Computed values

monoclinic O2Zr in P21/c, no. 14, silicon-on-zirconium substitution next to interstitial hydrogen, charge -1, C1 symmetry, local vibrational mode: the 5th highest of 6, a bend or wag of H across its bond to Si; DFT-r2SCAN; mode kinetic energy fraction on the defect H 0.61; fraction of the mode's kinetic energy on one O atom 1.66 Å from the defect Si atom 0.12; fraction of the mode's kinetic energy on one O atom 1.63 Å from the defect Si atom 0.10; fraction of the mode's kinetic energy on one O atom 1.64 Å from the defect Si atom 0.08; mode kinetic energy fraction on the defect Si 0.05
a-InGaZnO4 at a low density of 4.75 g/cm³, O atom (bonded to 2 In and 2 Zn; 3.69 Å from the defect) at an O vacancy holding one H (charge +1; as H on metal; the missing O was bonded to 2 In and 1 Ga; nearest metals Ga at 1.9 Å, In at 2.4 Å, In at 2.9 Å, Zn at 3.3 Å and Zn at 4.0 Å); DFT-r2SCAN (remark: such values missed their lab check; a learned potential made the glass); ¹⁷O quadrupolar coupling constant C_Q -2.62 MHz; electric-field-gradient (EFG) asymmetry η 0.82
N–Sr pair (neutral atoms, isolated), spin-polarized (unrestricted), lowest state found; scalar-relativistic Hartree-Fock (remark: unlike r2SCAN's); N↑ − N↓ at 1.8 Å separation 3
orthorhombic Ni3Sb in Pmmn, no. 59, with lattice parameters ordered a < b; DFT-HSE06 (remark: not checked against measurements; this method has a lower state, which isn't used); total Fermi surface area, summed over both spins 36.1 Å⁻²; vF (Fermi-surface average) 6.84 ×10⁵ m/s; electronic density of states at the Fermi energy, N(EF) 0.458 states/(eV atom)
clean Ru(0001), reaction Hf(MeCp)2Me(OMe) → C14H19HfO* + H* (by C-H scission; Hf(MeCp)2Me(OMe) = methoxo(methyl)bis(methylcyclopentadienyl)hafnium) at a full inhibitor layer of bis(dimethylamino)dimethylsilane (bound by SiMe2(NMe2)2 → SiC6H17N2* + ½ H2; 1.9 per nm²), 1.57 nm² slab cell, gas phase at 10 Pa; transition-state theory on optB88-vdW//r2SCAN+rVV10 (remark: not checked against measurements; the inhibitors move aside, over an unknown barrier; with estimated vibrations); Arrhenius activation energy for reaction from the adsorbed state (250 °C) 1.48 eV; log10 of the first-order rate constant for reaction of the adsorbed species, in s⁻¹, at 250 °C -3.8; log10 of the reverse rate constant in s⁻¹ at 250 °C 7.0; base-10 logarithm of the reactive sticking coefficient, 250 °C -13.9
F⁻-induced cleavage of the Si–O bond in a SiF3-OGe(OH)3 cluster representing the oxide of SiGe in water, 3 additional explicit H₂O, etchant at 1 mol L⁻¹, associative reaction path; ωB97M-V/SMD//B3LYP-D4 (remark: this method missed its lab check); contribution of the gas-phase electronic energy to Δ‡G at T = 25 °C 123.1 kJ mol⁻¹; implicit-solvent correction to the activation free energy at 25 °C -85.1 kJ mol⁻¹; contribution of the zero-point energy change to the free energy of activation at 25 °C -6.8 kJ mol⁻¹; thermal enthalpy correction to ΔG‡ (excluding ZPE) at 25 °C -7.5 kJ mol⁻¹; −TΔ‡S (25 °C) 16.8 kJ mol⁻¹
Al/Rh-terminated RhAl(110) with one Rh atom 2.3 Å below the surface replaced by Ge; BEEF-vdW on rescaled rev-vdW-DF2 geometries (remark: the same calculation in rev-vdW-DF2 missed its lab check on pure metals; metastable, as a structure with a displaced host atom lies lower); energy to replace one rhodium atom with germanium using the elemental solids as reservoirs 2.92 eV; segregation energy E_seg with respect to the same type of site at a depth of 4.3 Å (negative if this site is favoured) -0.77 eV
the gas-phase dissociative ionization e⁻ + SeH(NHMe) → SeH⁺ + NHMe + 2 e⁻; PBE0-D3(BJ)//ωB97X-D3(BJ) (remark: not checked against measurements); 0 K thermochemical threshold energy 11.93 eV